Computed values

Crystal, Case, Method, Remark, ¹¹⁵In nuclear quadrupole coupling constant [MHz]
bixbyite indium oxide, "complex of a Hf substitutional on In and a vacant In site (Hf_{In}–Va_{In}), charge -1, spin 1/2, on the In site with 6 O at a mean 2.18 Å and the In site with 6 O at a mean 2.19 Å, about C1 symmetry, nucleus: In with 6 O at 2.10 to 2.27 Å, 2.22 Å from the atom with the most spin", r²SCAN on HSE06 geometries, "this charge is never the stable one; the sign means little, as η is near 1", 171